First-principles data

- Ge3 Pt4 Si1 Zr4 [No. 6]: GGA-PBEsol formation energy per atom -1.11 eV/atom
- Sr2Mn3Sb2O2 [I4/mmm], spins ferromagnetic: r²SCAN formation energy per atom -1.45 eV/atom